Task: estimate the r2SCAN result for ScTaB3 in Cmcm.
Answer: modulus of rigidity 223 GPa and E-modulus 511 GPa

Q: What does PBEsol give for O6 Sc3 Y1 in Ia$\bar{3}$?
A: The cell volume per atom is 12.4 Å3/atom.

Q: What does r2SCAN give for Li1 O2 Ta1 in P6$_3$/mmc?
A: The ρ is 9.64 g cm⁻³, the signed distance to the hull of all other phases (positive above) is -28 meV atom⁻¹ and the E$_{coh}$ is 6.36 eV/atom.

Task: estimate the r2SCAN result for ScAl2B6 in P6/mmm.
Answer: crystal elongation from the Wulff construction 1, flatness of the crystal's equilibrium form 1.35, area fraction of the dominant facet family in the Wulff shape 61 %, mean specific surface energy of the Wulff polyhedron 1.858 J m-2, formation energy at a particle size of 5 nm -0.205 eV/atom and sphericity of the Wulff shape 0.92